Calculated properties

Formula & Symmetry & System & Method & Remark & Result \\
\hline
SnGeSe4 & C2/m & sheet, 1 layer & optB86b-vdW & doubtful: it includes the strain energy of another functional's geometry & ΔHf -0.15 eV per atom \\
RbCsTeSe₄ & Cm & - & PBEsol & - & Hill shear modulus 9.11 GPa; Young's modulus (Voigt–Reuss–Hill average) 23.08 GPa; Γ-point frequency of the computational cell's topmost phonon branch 245.3 cm⁻¹; enthalpy of mixing ΔH_mix from the C2/m end members Rb₂TeSe₄ and Cs₂TeSe₄ 4.457 meV/atom; Poisson's ratio (Hill) 0.267; polycrystalline longitudinal sound velocity 2.451 km s⁻¹ \\
InSbTe₃ & P-1 & - & r2SCAN & doubtful & average DOS within approximately ±0.4 eV of the Fermi level 0.243 states/eV per atom \\
NiTiSi₂ & Pmn2₁ & (100) surface, 3.8 Å thick & r2SCAN & doubtful: it includes the strain energy of another functional's geometry & surface energy per unit area 1.58 J m-2 \\
RhCo & R-3m & (10-10) surface, 3.8 Å film & LDA & - & average DOS within approximately ±0.2 eV of the Fermi level 1.687 states/eV per atom; spin polarisation of the electronic states near the Fermi level -24.54 %; maximum spin magnetic moment on a single atom 1.880 Bohr magnetons \\
Al₂Ta₃Ti₃C₄ & P3m1 & Nb atom occupying a Ti lattice site (Nb_{Ti}) (site 3 of 3), 1/12 substitution & r2SCAN & - & lattice parameter a 3.106 angstrom; cell length c 18.74 angstrom; ⟨d⟩ from the doped site to its 3 NNs 2.140 angstrom; relative variation of the volume per atom 0.238 % \\
WCa₂N₂ & C2/m & (010) surface, 10.3 Å thick & PBE & - & ⟨dNN⟩ 2.121 angstrom; film thickness (nucleus to nucleus) 7.753 angstrom; shortest interatomic distance 1.878 angstrom \\
ordered AlSe₀.₅S₀.₅ & Pmn2₁ & (100) surface, 9.4 Å thick & PBE & - & ⟨dNN⟩ 2.309 angstrom; film thickness (nucleus to nucleus) 8.121 angstrom; shortest interatomic distance 2.171 angstrom \\
alpha-Ga₄GeO₈ & - & neutral O self-interstitial (Oᵢ), 26-atom simulation cell, with respect to the elemental phases & PBE & - & defect formation enthalpy ΔHf 2.23 eV \\
BiCo₂CuO₄ & P-1 & Mn atom occupying a Cu lattice site (Mn_{Cu}), 1/4 substitution & PBE & doubtful: it includes the strain energy of another functional's geometry & substitution energy -0.66 eV \\
AgCuI2 & P21/m & sheet, 1 layer & PBE+D3(BJ) & - & ΔHf -0.23 eV per atom \\
Ni₃Mg₃As₄ & R3m & Li atom occupying a Mg lattice site (Li_{Mg}), 1/9 substitution & PBEsol & - & lattice parameter a 7.969 angstrom; cell length c 9.768 angstrom; ⟨d⟩ from the doped site to its 8 NNs 2.730 angstrom; relative variation of the volume per atom -0.766 % \\